With GGA-PBEsol, we obtain for orthorhombic IrO₄Ru in Cmmm (under biaxial strain of -1.5% in the (100) plane) a density of states within about 0.2 eV of the Fermi energy of 0.463 states/eV per atom, a strain energy per atom of 11.22 meV per atom and a ⟨σ∥⟩ (tension positive) of -11.46 GPa. With AM05, we obtain for rhombohedral AsGaInN in R3m a density of states within about 0.2 eV of the Fermi energy of 0.299 states/eV per atom. Calculations on cubic AlMnPd₂ in Fm-3m (lattice parameters set to MnCu₂Al values) with DFT-LDA yield a density of states within about 0.2 eV of the Fermi energy of 0.545 states/eV per atom, a mean Fermi speed of 4.965 10⁵ m/s, a spin polarization near the Fermi level of -32.23 % and a largest local magnetic moment (spin contribution) of 3.220 μ_B. As measured, unstrained AlMnPd2 (phase not stated) has an ordered moment of 4.4 μB (for Mn, disordered, neutron diffraction). With WC, we obtain for tetragonal Au₂InZr₂ in P4/mbm a density of states within about 0.2 eV of the Fermi energy of 0.620 states/eV per atom. Calculations on cubic AlFeO₆Y₂ in Fm-3m (pressurized to 20 GPa) with r²SCAN+rVV10 yield a density of states within about 0.2 eV of the Fermi energy of 0.359 states/eV per atom, a spin polarization near the Fermi level of -100 % and a largest local magnetic moment (spin contribution) of 0.869 μ_B. Calculations on orthorhombic AgAlCoTi in Pmmm (lattice parameters set to TiRhCoAl values) with DFT-LDA yield a density of states within about 0.2 eV of the Fermi energy of 0.882 states/eV per atom, a mean Fermi speed of 3.112 10⁵ m/s and a largest local magnetic moment (spin contribution) of 0.001 μ_B. Calculations on MoFeAl6 in C2/m (+1.2% biaxial strain in the (100) plane) with GGA-PBEsol yield a density of states within about 0.2 eV of the Fermi energy of 0.537 states/eV per atom, a strain energy per atom of 3.485 meV per atom and a ⟨σ∥⟩ (tension positive) of 3.308 GPa. Calculations on orthorhombic Ag₃As₂Cl₂Sb in Fmm2 (pressurized to 3 GPa) with GGA-PBEsol (remark: doubtful) yield a density of states within about 0.2 eV of the Fermi energy of 0.261 states/eV per atom. Calculations on cubic La₃Mg in Pm-3m with r²SCAN+D3(BJ) (remark: doubtful) yield a density of states within about 0.2 eV of the Fermi energy of 1.131 states/eV per atom. Calculations on orthorhombic O₄TiV in Cmmm (-1% uniaxial deformation along [010]) with RPBE yield a density of states within about 0.2 eV of the Fermi energy of 0.522 states/eV per atom, a spin polarization near the Fermi level of 99.93 % and a largest local magnetic moment (spin contribution) of 0.956 μ_B. With GGA-PBEsol, we obtain for orthorhombic Si₄Ti₂VW in Pmmm a density of states within about 0.2 eV of the Fermi energy of 0.550 states/eV per atom. With optB88-vdW, we obtain for hexagonal NbSTe in P-6m2 (sheared by +2.4% between the [1-100] and [0001] axes) a density of states within about 0.2 eV of the Fermi energy of 1.111 states/eV per atom. Calculations on vanadium dioxide(R) (under biaxial strain of +2.4% in the (001) plane) with rev-vdW-DF2 yield a density of states within about 0.2 eV of the Fermi energy of 0.578 states/eV per atom, a spin polarization near the Fermi level of 85.33 % and a largest local magnetic moment (spin contribution) of 1.021 μ_B. With GGA-PBE, we obtain for tetragonal C₂Cd₂Co₃Fe₃ in P4mm a density of states within about 0.2 eV of the Fermi energy of 0.852 states/eV per atom, a spin polarization near the Fermi level of -55.10 % and a largest local magnetic moment (spin contribution) of 1.541 μ_B. With GGA-PBE, we obtain for rhombohedral AgInLi₄Pb₂ in R-3m a density of states within about 0.2 eV of the Fermi energy of 0.323 states/eV per atom. Calculations on a sheet of WVTe4 (on the lattice of WMoTe4) with GGA-PBEsol yield a density of states within about 0.2 eV of the Fermi energy of 0.636 states/eV per atom.